DFT results

## FeY2Si [Amm2]
r2SCAN results
4d-projected electron count per Y site in the occupied bands: 2.1
centre of gravity of the occupied Y 4d states with respect to the Fermi energy: -1.69 eV
3d-projected electron count per Fe site in the occupied bands: 6.6
centre of gravity of the occupied Fe 3d states with respect to the Fermi energy: -2.64 eV
3p-projected electron count per Si site in the occupied bands: 3.3
centre of gravity of the occupied Si 3p states with respect to the Fermi energy: -2.37 eV

## PtTiHf2N [P4/mmm]
r2SCAN results
5d-projected electron count per Hf site in the occupied bands: 2.8
centre of gravity of the occupied Hf 5d states with respect to the Fermi energy: -2.90 eV
3d-projected electron count per Ti site in the occupied bands: 2.7
centre of gravity of the occupied Ti 3d states with respect to the Fermi energy: -2.15 eV
5d-projected electron count per Pt site in the occupied bands: 8.8
centre of gravity of the occupied Pt 5d states with respect to the Fermi energy: -3.71 eV